Simulation summary

compound; system; functional; remark; result
H interstitial near the amorphous Al2O3/amorphous InGa3Zn2O8 interface; within amorphous InGa3Zn2O8, 1.4 Å off interface 2, attached to 1 O in charge state q = +1, to 2 Ga in charge state q = -1; DFT (r2SCAN); "one site in one model; one charge is only metastable; the glass itself may hold the carrier; the same calculation in HSE06 missed its lab check"; (+1/-1) charge transition level above the a-InGa3Zn2O8 VBM 2.69 eV
oxygen vacancy with 2 incorporated hydrogen atoms near the interface of amorphous HfO2 on amorphous InGa3Zn2O8; 1.0 Å deep in a-HfO2, measured from interface 1; DFT (r2SCAN); "one site in one model; one charge is only metastable; the passivant doesn't stay bonded at the defect; the same calculation in HSE06 missed its lab check"; (+3/+2) charge transition level above the a-InGa3Zn2O8 VBM -0.08 eV